Al(dmap) adsorbed on Al-terminated Ni2Al3(10-11), dmap: 1-dimethylamino-2-propoxide / optB88-vdW//rev-vdW-DF2 (remark: the same calculation in rev-vdW-DF2 missed its lab check) / formation energy E_f with respect to solid aluminum and gaseous CH4, H2O, NH3 and H2 1.90 eV
F_i defect in amorphous In-Ga oxide, cation ratio In:Ga = 1:5, site where it relaxes to a fluoride ion in the -1 charge state, F coordinated to Ga (1.83 Å) and In (2.15 Å), Fermi level at the CBM, relative to ½F2 / DD-PBE0 (remark: a learned potential made the glass; not checked against measurements; one site in one model) / E_f (q = -1) -3.81 eV
interstitially incorporated O close to where an amorphous Al2O3 film meets bixbyite-phase In2O3(001), 0.0 Å into the amorphous Al2O3 from interface 2, bonded to 1 Al + 1 In + 1 O at charge +2, bonded to 4 In at charge -2, Fermi level at the VBM of bixbyite In2O3, against O2 molecules / r²SCAN (remark: one site in one model; not checked against measurements) / E_f (q = +1) 0.58 eV / E_f (q = 0) 1.21 eV
SiH3 adsorbate on a tetragonal MoSi2(112) slab with Si termination and a pre-existing Cl adlayer of 4.8 atoms nm⁻², slab cell with a surface area of 1.24 nm² / rev-vdW-DF2 (remark: this method missed its lab check on clean surfaces; the surface itself rearranges; the layer rearranges into a higher form than its reference, and a lower one may exist) / E_form using SiH4 gas and H2 gas as references -0.29 eV / ΔE_ads relative to the clean surface (positive = weaker adsorption) 0.50 eV